Computed values

high-temperature GeSe₂, F-for-Se substitution, site 4e at 0.23 0.12 0.9 | DD-RSH-CAM (remark: further charges may be stable) | ε(+1/-1) − Ev: 1.76 eV | Ec − ε(+1/-1): 1.48 eV
TiIn₂O₅ in Pnma, #62, In vacancy, site 4c at 0.1 0.25 0.08 | r2SCAN with HSE06 band edges (remark: further charges may be stable) | ε(-1/-3) − Ev: 1.82 eV | Ec − ε(-1/-3): 1.88 eV
InAgP₂O₇ in P2₁/c, #14 | r2SCAN | shortest P–O distance: 1.50 Å | shortest In–O distance: 2.09 Å | shortest Ag–O distance: 2.36 Å
Mg2SnSiP4 in I-4, (001) surface, ending in half a plane of P over MgSi and, on the other side, ending in half a plane of P over MgSn | r2SCAN | average surface energy: 1.04 J/m^2 | energy of occupied surface states above the valence band maximum: 0.93 eV | unoccupied surface-state position below the conduction band edge: 0.74 eV | isotropic part of the mean tensile surface stress: 1.2 N/m
zircon (ZrSiO₄), Nb-for-Zr substitution | r2SCAN with HSE06 band edges | zero-phonon energy for hole capture at a centre of charge 0: 3.85 eV | Franck-Condon shift dFC for capture of a hole by a center of charge 0: 0.75 eV | avg. phonon energy (h⁺ capture at q = 0): 96 meV | lower-bound Huang-Rhys factor for capture of a hole by the defect with charge 0: 7.8 | classical barrier height Eb for nonradiative h⁺ capture at q = 0: 3.20 eV | luminescence band maximum for radiative capture of a hole by the defect with charge 0: 3.10 eV
Fe₃V₂Ge₂ in R3m, #160, (10-11)-oriented surface, outermost layer half a plane of Ge, subsurface V, from the bulk band edges | r2SCAN | VBM depth below vacuum: 4.4 eV
SnSe₁₋ₓTeₓ (x = 0.5) in Pnma, #62, random solid solution | HSE06 | calculated energy gap: 0.9 eV
BaSr₂As₂O₈ in R-3m, #166, O vacancy, site 18h at 0.16 0.84 0.56, in the growth that favours it most | r2SCAN with HSE06 band edges (remark: further charges may be stable; The perfect crystal gains by a distortion that a defect or a carrier set off in another calculation, so it is probably unstable at 0 K, and these numbers are for the undistorted form) | formation energy ΔEf with the Fermi level at the center of the bandgap: 0.07 eV